Simulation summary

* Ag(001) deposited on VSi-terminated V3Si(001): r²SCAN+rVV10 work of separation 2.59 J/m^2, min(W_sep, 2γ_metal) 2.59 J/m^2, equilibrium contact angle 1 degrees, interfacial separation 2.20 angstrom
* AlGaN2(100) (Pmc21) [wurtzite (11-20)] with a HfGe2(010) (Cmcm) overlayer: r²SCAN+rVV10 (remark: this method failed a lab check: work of separation) work of separation 2.65 J/m^2